First-principles data

A (100)-oriented surface of RuIr5 [Cmmm] (7.6 Å thick film) was studied in DFT (r2SCAN), where its surface energy equals 3.3 J/m2.